Computed values

MgIr4Ga3 (space group P4/mmm)
functional: r2SCAN meta-GGA
closest Ir–Ga contact distance: 2.60 Å
closest Mg–Ir contact distance: 2.65 Å

Ba2Pd3AuGa4 (space group P-4m2)
functional: r2SCAN meta-GGA
width of the hyperbolic region: 0.00 eV
mean imaginary dielectric constant ε₂ due to interband transitions at wavelengths of 800 to 2500 nm: 42

Ca3Au4P2 (space group C2/m)
functional: r2SCAN meta-GGA
resistivity × MFP, worst axis: 602 ×10⁻¹⁶ Ω m²

Cu2Si2AsP3 (space group C2)
functional: r2SCAN meta-GGA
formation energy per atom: -0.1 eV per atom

Sc6PtBi2 (space group P-62m)
functional: r2SCAN meta-GGA
saturation magnetization: 0.23 T
DOS spin polarization at EF: 41 %

SrMg4Cu (space group Pmma)
functional: r2SCAN meta-GGA
plasma frequency: 4.53 eV
RMS Fermi velocity: 6.41 ×10⁵ m/s
resistivity–mean free path product (ρλ): 16.6 ×10⁻¹⁶ Ω m²
lowest free-carrier plasma energy: 3.13 eV
maximum plasma frequency: 5.35 eV
ρ0λ along the best axis: 12.4 ×10⁻¹⁶ Ω m²

BaSrGaAl (space group Amm2)
functional: r2SCAN meta-GGA
C11: 71.2 GPa
C12: 9.1 GPa
C13: 17.5 GPa
C22: 49.4 GPa
C23: 22.3 GPa
C33: 23.6 GPa

BaZrAs2 (space group R3m)
functional: r²SCAN+rVV10
density of states at the Fermi energy: 0.17 per eV per atom